[RPBE ΔSCF on r²SCAN+rVV10 geometries] Ru(0001), with a quarter layer of O in hcp hollows (2×2), surface Ru atom (bonded to O and 9 Ru, and to N of the adsorbate; 0.9 Å below the adsorbate-free surface's top heavy atom; one of 2 alike) beside intact adsorbed Ti(NMe2)4, coverage 0.99 per nm² (remark: its lab check passed, but had no case like this): Fermi-referenced Ru 3d5/2 XPS binding energy calibrated to a single measured peak = 280.16 eV, ΔBE(Ru 3d5/2) vs. the substrate peak = 0.16 eV